amorphous Ga-Zn oxide (Ga:Zn = 5:1), O atom (bonded to 2 Ga and 1 Zn at 1.80 to 1.97 Å), defect-free, quenched sample 7
functional: LAK on r2SCAN geometries
remark: such values missed their lab check; a learned potential made the glass
quadrupole coupling C_Q of ¹⁷O: 4.49 MHz

amorphous oxide of In and Ga in the atomic ratio 2:1, O atom (bonded to 2 In and 1 Ga; to 3 In and 1 Ga without the defect; 2.65 Å from the defect) at an O vacancy holding one H (charge -1; as H on metal; the missing O was bonded to 1 In and 2 Ga; nearest metals In at 1.7 Å, Ga at 1.9 Å, Ga at 2.4 Å, In at 3.2 Å and Ga at 3.4 Å)
functional: LAK on r2SCAN geometries
remark: such values missed their lab check; a learned potential made the glass; it may ionize in a larger cell; metals trap two of the electrons, and in HSE06 such forms are almost never as stable as charge +1
quadrupole coupling C_Q of ¹⁷O: 4.78 MHz

amorphous In-Ga-Zn oxide (In:Ga:Zn = 2:3:1), O atom (bonded to 3 In and 1 Zn; 3.41 Å from the defect) at an O vacancy with one H 2.0 Å away (charge -1; as H on metal; the missing O was bonded to 1 In and 2 Ga; the metals nearest to the vacant site are In at 1.5 Å, Ga at 2.0 Å, Ga at 2.6 Å, Zn at 3.3 Å and Ga at 3.4 Å)
functional: r²SCAN
remark: such values missed their lab check; a learned potential made the glass; it may ionize in a larger cell; metals trap two of the electrons, and in HSE06 such forms are almost never as stable as charge +1
quadrupole coupling C_Q of ¹⁷O: 2.24 MHz
field-gradient asymmetry η: 0.34

In-Ga-Zn oxide (amorphous, 10:1:1 metal atomic ratio), O atom (bonded to 2 In and 1 Ga; 2.57 Å from the defect) at interstitial H (charge -1; as H on metal; nearest metals In at 1.9 Å, In at 2.0 Å, Zn at 2.5 Å, In at 3.0 Å and In at 3.6 Å)
functional: r²SCAN
remark: such values missed their lab check; a learned potential made the glass; usually not the lowest form at this charge
quadrupole coupling C_Q of ¹⁷O: 4.76 MHz
field-gradient asymmetry η: 0.45

In-Ga-Zn oxide (amorphous, 3:2:1 metal atomic ratio), O atom (bonded to 3 In; 3.22 Å from the defect) at interstitial H (charge -1; as a hydroxyl; nearest metals In at 2.4 Å, Zn at 2.4 Å, In at 2.5 Å, Ga at 2.6 Å and In at 3.1 Å)
functional: HSE06 on r2SCAN geometries
remark: such values missed their lab check; a learned potential made the glass; metals trap two of the electrons, and in HSE06 such forms are almost never as stable as charge +1
quadrupole coupling C_Q of ¹⁷O: 5.79 MHz

amorphous oxide of In and Zn in the atomic ratio 1:2, O atom (bonded to 2 In and 2 Zn; 2.92 Å from the defect) at an O vacancy (charge 0; the missing O was bonded to 3 Zn; nearest metals Zn at 1.5 Å, Zn at 1.7 Å, Zn at 1.7 Å, Zn at 2.9 Å and Zn at 3.2 Å)
functional: LAK on r2SCAN geometries
remark: such values missed their lab check; a learned potential made the glass
quadrupole coupling C_Q of ¹⁷O: 4.06 MHz

amorphous In-Ga-Zn oxide (In:Ga:Zn = 2:1:3), O atom (bonded to 1 In and 3 Zn; 3.22 Å from the defect) at an O vacancy (charge 0; the missing O was bonded to 2 In, 1 Ga and 1 Zn; nearest metals In at 1.7 Å, Zn at 1.9 Å, Ga at 2.1 Å, In at 2.7 Å and Zn at 3.7 Å)
functional: HSE06 on r2SCAN geometries
remark: such values missed their lab check; a learned potential made the glass
quadrupole coupling C_Q of ¹⁷O: 2.40 MHz

amorphous Ga-Zn oxide (Ga:Zn = 2:1), O atom (bonded to 3 Ga; 3.35 Å from the defect) at an O vacancy with one H 3.4 Å away (charge +1; as H on metal; the missing O was bonded to 2 Ga and 1 Zn; the metals nearest to the vacant site are Ga at 1.7 Å, Ga at 2.0 Å, Zn at 2.1 Å, Ga at 3.3 Å and Zn at 3.4 Å)
functional: HSE06 on r2SCAN geometries
remark: such values missed their lab check; a learned potential made the glass
quadrupole coupling C_Q of ¹⁷O: 5.81 MHz

amorphous In-Zn oxide (In:Zn = 1:3), O atom (bonded to 2 In and 1 Zn; 3.90 Å from the defect) at interstitial H (charge -1; as a hydroxyl; nearest metals Zn at 2.5 Å, In at 2.5 Å, Zn at 2.6 Å, In at 2.7 Å and Zn at 2.7 Å)
functional: HSE06 on r2SCAN geometries
remark: such values missed their lab check; a learned potential made the glass; it may ionize in a larger cell; metals trap two of the electrons, and in HSE06 such forms are almost never as stable as charge +1
quadrupole coupling C_Q of ¹⁷O: -2.93 MHz

amorphous oxide of In and Zn in the atomic ratio 1:1, O atom (bonded to 3 In and 1 Zn; 2.49 Å from the defect) at interstitial H (charge -1; as a hydroxyl; nearest metals In at 2.5 Å, In at 2.7 Å, In at 2.8 Å, In at 2.8 Å and In at 3.1 Å)
functional: r²SCAN
remark: such values missed their lab check; a learned potential made the glass; it may ionize in a larger cell; metals trap two of the electrons, and in HSE06 such forms are almost never as stable as charge +1
quadrupole coupling C_Q of ¹⁷O: -1.80 MHz
field-gradient asymmetry η: 0.55

amorphous oxide of In and Ga in the atomic ratio 1:2, O atom (bonded to 3 Ga; 2.66 Å from the defect) at an O vacancy holding one H (charge +1; as H on metal; the missing O was bonded to 3 Ga; nearest metals Ga at 1.9 Å, Ga at 1.9 Å, Ga at 2.6 Å, In at 3.2 Å and Ga at 3.3 Å)
functional: LAK on r2SCAN geometries
remark: such values missed their lab check; a learned potential made the glass
quadrupole coupling C_Q of ¹⁷O: 4.08 MHz

amorphous oxide of Ga and Zn in the atomic ratio 1:1, O atom (bonded to 3 Ga; 2.81 Å from the defect) at an O vacancy (charge 0; the missing O was bonded to 2 Ga and 1 Zn; nearest metals Ga at 1.7 Å, Zn at 1.9 Å, Ga at 2.9 Å, Ga at 3.0 Å and Ga at 3.6 Å)
functional: HSE06 on r2SCAN geometries
remark: such values missed their lab check; a learned potential made the glass; includes a lasting rearrangement of the glass
quadrupole coupling C_Q of ¹⁷O: 5.80 MHz

In-Ga-Zn oxide (amorphous, 5:1:6 metal atomic ratio), O atom (bonded to 1 In, 1 Ga and 1 Zn; 3.81 Å from the defect) at an O vacancy with one H 2.7 Å away (charge -1; as H on metal; the missing O was bonded to 2 In and 2 Zn; the metals nearest to the vacant site are In at 1.7 Å, Zn at 1.9 Å, In at 2.0 Å, Zn at 2.7 Å and Ga at 3.6 Å)
functional: LAK on r2SCAN geometries
remark: such values missed their lab check; a learned potential made the glass; it may ionize in a larger cell; metals trap two of the electrons, and in HSE06 such forms are almost never as stable as charge +1
quadrupole coupling C_Q of ¹⁷O: 3.97 MHz

amorphous oxide of In and Zn in the atomic ratio 1:5, O atom (bonded to 1 In and 4 Zn; 3.58 Å from the defect) at an O vacancy (charge +2; the missing O was bonded to 2 In and 2 Zn; nearest metals In at 2.4 Å, In at 2.5 Å, Zn at 2.6 Å, Zn at 2.6 Å and Zn at 3.4 Å)
functional: HSE06 on r2SCAN geometries
remark: such values missed their lab check; a learned potential made the glass
quadrupole coupling C_Q of ¹⁷O: 2.97 MHz

In-Ga-Zn oxide (amorphous, 1:4:1 metal atomic ratio), O atom (bonded to 1 In and 2 Ga; 2.59 Å from the defect) at interstitial H (charge -1; as a hydroxyl; nearest metals Ga at 2.2 Å, Ga at 2.7 Å, Ga at 2.7 Å, Ga at 2.8 Å and In at 3.0 Å)
functional: r²SCAN
remark: such values missed their lab check; a learned potential made the glass; metals trap two of the electrons, and in HSE06 such forms are almost never as stable as charge +1; includes a lasting rearrangement of the glass
quadrupole coupling C_Q of ¹⁷O: 6.47 MHz
field-gradient asymmetry η: 0.36

amorphous oxide of In and Ga in the atomic ratio 3:1, O atom (bonded to 2 In and 1 Ga; 3.26 Å from the defect) (the lower in coupling of 2 such) at two interstitial H from a split H2 (charge 0; as one H on metal and a hydroxyl; the metals nearest to either H are In at 1.9 Å, In at 2.4 Å, Ga at 2.4 Å, In at 2.5 Å and In at 2.9 Å)
functional: LAK on r2SCAN geometries
remark: such values missed their lab check; a learned potential made the glass
quadrupole coupling C_Q of ¹⁷O: 3.68 MHz

amorphous oxide of In and Ga in the atomic ratio 1:5, O atom (bonded to 1 In and 2 Ga at 1.80 to 2.08 Å), quenched structure 5, no defects
functional: r2SCAN with semicore states
remark: such values missed their lab check; a learned potential made the glass
quadrupole coupling C_Q of ¹⁷O: 5.36 MHz

In-Ga-Zn oxide (amorphous, 3:1:1 metal atomic ratio), O atom (bonded to 3 In and 1 Zn; 2.91 Å from the defect) at interstitial H (charge +1; as a hydroxyl; nearest metals Zn at 2.4 Å, Zn at 2.4 Å, In at 2.7 Å, In at 2.9 Å and Ga at 3.0 Å)
functional: HSE06 on r2SCAN geometries
remark: such values missed their lab check; a learned potential made the glass
quadrupole coupling C_Q of ¹⁷O: -0.98 MHz

glassy Ga₂O₃, O atom (bonded to 3 Ga; 2.80 Å from the defect) at interstitial H (charge -1; as a hydroxyl; nearest metals Ga at 2.4 Å, Ga at 2.4 Å, Ga at 2.5 Å, Ga at 3.0 Å and Ga at 3.2 Å)
functional: HSE06 on r2SCAN geometries
remark: such values missed their lab check; a learned potential made the glass; metals trap two of the electrons
quadrupole coupling C_Q of ¹⁷O: 5.78 MHz

amorphous oxide of In and Zn in the atomic ratio 5:1, O atom (bonded to 4 In; 2.78 Å from the defect) at an O vacancy holding one H (charge +1; as H on metal; the missing O was bonded to 3 In and 1 Zn; nearest metals In at 2.1 Å, In at 2.2 Å, In at 2.6 Å, Zn at 3.3 Å and In at 3.4 Å)
functional: LAK on r2SCAN geometries
remark: such values missed their lab check; a learned potential made the glass
quadrupole coupling C_Q of ¹⁷O: -2.34 MHz

In-Ga-Zn oxide (amorphous, 1:2:1 metal atomic ratio), O atom (bonded to 3 In and 1 Zn at 1.96 to 2.39 Å), quenched structure 8, no defects
functional: r2SCAN with semicore states
remark: such values missed their lab check; a learned potential made the glass; the sign means little, as η is near 1
quadrupole coupling C_Q of ¹⁷O: -2.20 MHz

In-Ga-Zn oxide (amorphous, 1:3:6 metal atomic ratio), O atom (neighbours Ga at 1.90 Å (which has 5 O), Zn at 1.91 Å (3 O), Zn at 2.08 Å (5 O), In at 2.63 Å (7 O); 2.97 Å from the defect) at interstitial H (charge -1; as H on metal; nearest metals Zn at 1.6 Å, Zn at 1.8 Å, Ga at 2.5 Å, Zn at 3.1 Å and In at 3.2 Å)
functional: LAK on r2SCAN geometries
remark: such values missed their lab check; a learned potential made the glass; usually not the lowest form at this charge
quadrupole coupling C_Q of ¹⁷O: -4.06 MHz
field-gradient asymmetry η: 0.81

In-Ga-Zn oxide (amorphous, 2:1:2 metal atomic ratio), O atom (bonded to 2 In and 1 Zn; 2.77 Å from the defect) at interstitial H (charge -1; as H on metal; nearest metals Zn at 1.6 Å, Ga at 1.8 Å, In at 2.8 Å, In at 3.1 Å and In at 3.3 Å)
functional: LAK on r2SCAN geometries
remark: such values missed their lab check; a learned potential made the glass; usually not the lowest form at this charge
quadrupole coupling C_Q of ¹⁷O: 4.46 MHz

amorphous oxide of Ga and Zn in the atomic ratio 1:5, O atom (bonded to 5 Zn; 2.00 Å from the defect) at an O vacancy (charge +2; the missing O was bonded to 4 Zn; nearest metals Zn at 1.9 Å, Zn at 2.0 Å, Zn at 2.3 Å, Zn at 2.4 Å and Ga at 2.9 Å)
functional: LAK on r2SCAN geometries
remark: such values missed their lab check; a learned potential made the glass; the sign means little, as η is near 1
quadrupole coupling C_Q of ¹⁷O: -1.63 MHz

amorphous oxide of In and Zn in the atomic ratio 2:1, O atom (bonded to 2 In and 2 Zn at 2.02 to 2.13 Å), quenched structure 6, no defects
functional: LAK on r2SCAN geometries
remark: such values missed their lab check; a learned potential made the glass
quadrupole coupling C_Q of ¹⁷O: -2.73 MHz

amorphous InGaZnO4 (cooled at 3 K/ps), O atom (bonded to 2 In and 1 Zn at 1.94 to 2.11 Å), defect-free, quenched sample 6
functional: LAK on r2SCAN geometries
remark: such values missed their lab check; a learned potential made the glass
quadrupole coupling C_Q of ¹⁷O: 5.13 MHz

In-Ga-Zn oxide (amorphous, 4:1:1 metal atomic ratio), O atom (bonded to 2 In and 2 Ga; 3.21 Å from the defect) at an O vacancy holding one H (charge +1; as H on metal; the missing O was bonded to 4 In; nearest metals In at 2.1 Å, In at 2.3 Å, In at 2.5 Å, In at 2.6 Å and Ga at 3.3 Å)
functional: HSE06 on r2SCAN geometries
remark: such values missed their lab check; a learned potential made the glass
quadrupole coupling C_Q of ¹⁷O: 4.80 MHz